Computed values

HfSSe (space group C2/m), isolated sheet, 2 ML / rVV10 / ionization potential: 5.93 eV
indium monotelluride (space group R-3m) / r2SCAN+D3(BJ) / hole mass (harmonic mean over directions): 0.180 m_e [experimental value: InTe (tetragonal, I4/mcm): hole mass = 0.26 m_e]
FeNi2(001) (space group I41/amd), 10.5 Å thick / PBEsol / surface energy: 2.65 J/m2
BiGaSe3(010) (space group P21/m), 3.9 Å thick / LDA / ionization potential: 5.86 eV